Computed values

* layered Ruddlesden-Popper perovskite Ca₅Ti₄O₁₃, stress-free: r²SCAN+rVV10 (remark: not checked against measurements) energy relative to 4 perovskite CaTiO3 + 1 rock-salt CaO 134.8 meV per formula unit